DFT results

InMe3 adsorbed on hydroxylated monoclinic HfO2(001), with 7.6 bridging OH per nm², coverage 0.95 per nm², intact by r²SCAN+rVV10 → deformation energy of the surface 0.18 eV, deformation energy of the adsorbate 0.16 eV, interaction energy of the deformed adsorbate and surface -1.56 eV, nonlocal dispersion term of the adsorption energy -0.45 eV
HNEt2 adsorbed on amorphous SiO2 with 4.1 OH per nm², not dissociated, surface concentration 0.69E14 cm-2 by r²SCAN+rVV10 (remark: one small patch, and a learned potential made the glass; the surface is metastable, as it has a lower form; at best metastable, as a reacted form is lower in r2SCAN+rVV10) → deformation energy of the surface 0.37 eV, deformation energy of the adsorbate 0.09 eV, interaction energy of the deformed adsorbate and surface -1.54 eV, nonlocal dispersion term of the adsorption energy -0.34 eV
SiI₄/Si(100)-(2×1)-H (one H bonded to each dimer atom), not dissociated, surface concentration 0.85E14 cm-2 by r²SCAN+rVV10 → deformation energy of the surface 0.00 eV, deformation energy of the adsorbate 0.00 eV, interaction energy of the deformed adsorbate and surface -0.45 eV, nonlocal dispersion term of the adsorption energy -0.37 eV, zero-point energy change on adsorption 0.01 eV, highest harmonic wavenumber of the adsorbate 405 cm-1
CoCp(CO)2 adsorbed on bare α-Al2O3(0001), not dissociated, surface concentration 0.73E14 cm-2 by r²SCAN+rVV10 → deformation energy of the surface 0.60 eV, deformation energy of the adsorbate 0.12 eV, interaction energy of the deformed adsorbate and surface -2.41 eV, nonlocal dispersion term of the adsorption energy -0.49 eV
trisilylamine adsorbed on Si0.5Ge0.5(100), with OH on each dimer's Si and H on its Ge, on alternate sides of the row, not dissociated, surface concentration 0.82E14 cm-2 by r²SCAN+rVV10 (remark: one random arrangement of the alloy) → deformation energy of the surface 0.02 eV, deformation energy of the adsorbate 0.08 eV, interaction energy of the deformed adsorbate and surface -0.72 eV, nonlocal dispersion term of the adsorption energy -0.36 eV
acetic acid adsorbed on bare TiN(111), ending in Ti, coverage 1.08 per nm², intact by r²SCAN+rVV10 (remark: the slab's magnetism is unchecked; the slab's magnetism is probably much exaggerated; at best metastable, as a reacted form is lower in r2SCAN+rVV10) → deformation energy of the surface 0.10 eV, deformation energy of the adsorbate 3.88 eV, interaction energy of the deformed adsorbate and surface -7.13 eV, nonlocal dispersion term of the adsorption energy -0.37 eV